Within PBE0-D3(BJ)/SMD//B3LYP-D4, the aqueous oxidation of the Si-Sb bond of SiH2(OH)-SbH2 (a cluster model of antimony-doped silicon) by H2SO5 (3 further explicit waters, etchant at 1 mol/L, its parts already together, one-step oxidation) (remark: this method missed its lab check) is found to have a G(reactant complex) − G(separated reactants) at 25 °C of 10.7 kJ/mol, a Gibbs energy barrier ΔG‡ from separated reactants, new Si-O and Sb-O bonds, cleaved Si-Sb and O-O bonds and 2 H transfers, 25 °C of 61.9 kJ/mol and a relative Gibbs energy of the post-reaction complex (25 °C, separated reactants as zero) of -416.7 kJ/mol.
A lead-for-yttrium substitution in rhombohedral yttrium oxyfluoride was studied in DD-RSH-CAM (remark: a further charge may be stable; this method missed its lab check), where its highest stable charge state equals 1 e and its lowest charge state that is stable equals -1 e.
Within r2SCAN, AlP (F-43m) with Te on 3.12% of the P sites (7.6×10²⁰ cm⁻³) (periodic array of neutral dopants, at the undoped r2SCAN lattice, no spin-orbit coupling) (remark: the same calculation in HSE06 missed its lab check) is found to have a computed ΔE_g (undoped host, same electron density, jellium background) of -0.011 eV, an optical mass of the pristine host at the same free-electron density with compensating jellium of 0.421 m₀ and a bare plasma energy of the jellium-doped host at the same electron density of 1.58 eV.
Within LAK on r2SCAN geometries, bromine-doped In2O3 (Ia-3) with [Br_O] = 1.9×10²¹ cm⁻³ (4.17% of that sublattice) (periodic array of neutral dopants, at the undoped r2SCAN lattice, no spin-orbit coupling) (remark: not checked against measurements) is found to have a penetration of the Fermi level into the conduction band of 1.635 eV.
Within r2SCAN+rVV10, γ-InSe (R3m) with Ge on 2% of the In sites (3.4×10²⁰ cm⁻³) (bulk layered crystal, periodic array of neutral dopants, site beside 3 Se and 1 In (in its layer's upper half, along z), at the undoped r2SCAN+rVV10 lattice, a competing form, moved to the site beside 3 Se and 1 In (in its layer's lower half, along z), site symmetry 3m) (remark: not checked against measurements) is found to have an energy relative to the preferred configuration with 3m site symmetry of 0.00 eV, an average Ge nearest-neighbor distance of 2.619 Å, a smallest interatomic separation between Ge and its nearest neighbors (NN) of 2.543 Å, a max. Ge NN distance of 2.848 Å, an off-site displacement of the germanium atom of 0.11 Å and a net magnetisation per impurity atom of 0.94 μB.
gaseous ReO3Cl (name: chlorotrioxorhenium) was studied in binary-encounter-Bethe (BEB) theory on G0W0 levels//ωB97X-D3(BJ) (remark: not checked against measurements), where its 200 eV total electron ionisation (EI) cross-section equals 9.75 Å², its 500 eV total electron ionisation (EI) cross-section equals 6.04 Å² and its 1000 eV total electron ionisation (EI) cross-section equals 3.74 Å².
Interstitial oxygen at the 30° Shockley partial with an phosphorus core in cubic indium phosphide (InP) (space group F-43m) (Burgers vector 1/6⟨112⟩, line along ⟨110⟩, glide plane (111), core structure: glide set, with its core atoms paired along the line, one defect per 16.7 Å of line) was studied in HSE06 on r2SCAN geometries (remark: not checked against measurements), where its most stable charge state at the dislocation core with the Fermi level at mid-gap equals 0.00 e, its most stable charge state in the bulk with the Fermi level at mid-gap equals 0.00 e and its ε(0/-2) − E_VBM,bulk at the core equals 1.10 eV.
one H atom on free-standing monolayer h-BN with a Stone-Wales defect (the relaxed defect's two sides differ, and one is called the upper) was studied in rev-vdW-DF2 on r2SCAN+rVV10 geometries (remark: r2SCAN+rVV10 missed the one such barrier measured; the atom heals the defect; the atom probably desorbs more easily than it passes; partly strain, at r2SCAN+rVV10's lattice constant), where its ΔE‡ for passage from above, landing-site reference equals 1.41 eV and its penetration barrier from the landing site, approaching from below equals 1.66 eV.